Calculated properties

Sn₂Ag₄S₂TeSe₃ [P1] by PET-OMat-S (machine-learned potential) → volume per atom 28.2 Å^3/atom
Mo₂VNb [Imm2] by GGA-PBEsol → Poisson's ratio (Voigt–Reuss–Hill average) 0.338, v_L (polycrystal) 6.149 km/s, polycrystalline shear wave velocity 3.044 km/s, Debye temperature from elastic constants 410.5 K
BiAgOTe [P4/nmm] by r2SCAN meta-GGA → calculated direct gap E_g,dir 0.678 eV
WMoSe₂Te₂ [P3m1] by HSE06 hybrid DFT → calculated band gap 1.19 eV
AlZn₂AgS₄ [I4̄2m] by PET-MAD-S 1.6 (machine-learned potential) → lowest ω_opt(Γ) (< 0 if imaginary) 59.56 cm-1, κ_l,avg (300 K) 3.770 W/m·K, lattice contribution to the thermal conductivity normal to the c axis at room temperature 3.983 W/m·K, c-axis κ_lat at room temperature 3.343 W/m·K, κ_l,avg (300 K, no isotope scattering) 3.834 W/m·K
Zn₃Cu₂Pt [P4/mmm] by PET-MAD-S 1.6 (machine-learned potential) → volume per atom 13.1 Å^3/atom
Zn₂MgK₂Se₄ [C2/m] by r²SCAN-L → effective mass of electrons 0.23 m0
AlGa₂In₃P₆ [P3m1] by r2SCAN meta-GGA → harmonic mean of the directional hole effective masses 0.298 m0
NiSi₂ [Pnnm], on the lattice of PtSi2 by PBEsol+DMFT → largest long-lived d-shell local moment in the paramagnetic state 0.034 μB, largest unscreened (instantaneous) d-shell local moment 1.003 μB, quasiparticle mass enhancement 1.095
MgZrN2 [R-3m], -3% biaxial strain in the (0001) plane, other dimensions held by PET-OMat-S (machine-learned potential) → elastic strain energy 34.77 meV atom⁻¹, average in-plane normal stress (+ tensile, − compressive) -17.17 GPa
VMnIn [I4mm] by r2SCAN meta-GGA → lowest ω_opt(Γ) (< 0 if imaginary) 157.0 cm-1
MnCrNb₂ [Fm3̄m], +1% uniaxial strain along [001] by HISS → lowest ω_opt(Γ) (< 0 if imaginary) 235.0 cm-1
Ti3C2Si [P63/mmc] by LDA+SOC → electronic density of states near the Fermi level (within about 0.4 eV) 0.316 states/eV per atom
PbNa₂GeSe₄ [Cm] by DFT-LDA → calculated band gap 1.14 eV
Al₂GaSb₃ [P3m1] by r2SCAN meta-GGA → cell parameter a 4.362 Å, cell length c 10.68 Å, calculated density 4.614 g cm⁻³, average nearest-neighbour interatomic distance 2.667 Å, minimum first-shell distance around Al 2.671 Å, longest center-to-vertex distance in the Al coordination polyhedron 2.680 Å
AlBP2 [P3m1], +1% uniaxial strain along [1-100] by PBE0-1/3 → calculated band gap 2.33 eV
Nb₃Ta₂ [Fmmm] by HSE06 hybrid DFT → formation energy per atom 0.00 eV atom⁻¹
ZrBi₂ZnO₆ [R3] by GW (G0W0 from PBEsol) → calculated band gap 4.00 eV
Sn2CSi5 [Cmm2] by DFT-LDA → lowest ω_opt(Γ) (< 0 if imaginary) 82.64 cm-1
Cr3W5 [Im-3m] by PBEsol+DMFT → largest long-lived d-shell local moment in the paramagnetic state 0.096 μB, largest unscreened (instantaneous) d-shell local moment 1.840 μB, quasiparticle mass enhancement 1.148
Ba₆S₅Te [C2/m] by r2SCAN meta-GGA → harmonic mean of the directional hole effective masses 0.739 m0
Au4Ag2ZnCd [I4/mmm], +3% uniaxial strain along [110], other dimensions held by HSE03 → calculated band gap 0.00 eV
TiZr₃O₈ [P4̄3m], +1.6% biaxial strain in the (001) plane by GGA-PBEsol → elastic strain energy 7.092 meV atom⁻¹, average in-plane normal stress (+ tensile, − compressive) 6.433 GPa
SrGa2Al4 [Cmmm] by DFT-LDA → formation energy per atom -0.23 eV atom⁻¹
SnCdCu₂Se₂Te₂ [Fmm2] by r²SCAN+SOC → electronic density of states near the Fermi level (within about 0.4 eV) 0.105 states/eV per atom
BeMgSi₂As₄ [I4̄] by rMS-RPBEl → harmonic mean of the directional hole effective masses 0.276 m0, ΔE_mix vs. I4̄2d MgSiAs₂ and I4̄2d BeSiAs₂ 48.31 meV atom⁻¹
Ca6HfS8 [Fm-3m] by r2SCAN meta-GGA → lowest ω_opt(Γ) (< 0 if imaginary) 95.01 cm-1, κ_l,avg (300 K) 5.636 W/m·K, κ_l,avg (300 K, no isotope scattering) 5.740 W/m·K
GaAl2N3 [P-3m1], at 12 GPa by GGA-PBEsol (remark: without LO-TO splitting) → ω_max(Γ) 802 cm-1
Lu₃As₂S [P3̄m1] by mBEEF → electronic density of states near the Fermi level (within about 0.2 eV) 0.228 states/eV per atom
V6Mo3Ti2Cr [Immm] by HSE03 → electronic density of states near the Fermi level (within about 0.4 eV) 1.060 states/eV per atom, ΔE_mix vs. Fm3̄m V₂MoCr and Fm3̄m V₂MoTi -16.86 meV atom⁻¹
Au₅MgAs [P4/mmm], on the lattice of MgPt5As by GGA-PBEsol (remark: without LO-TO splitting) → ω_max(Γ) 302 cm-1
Hf5Mo [Cmmm] by GGA-PBEsol → calculated band gap 0.00 eV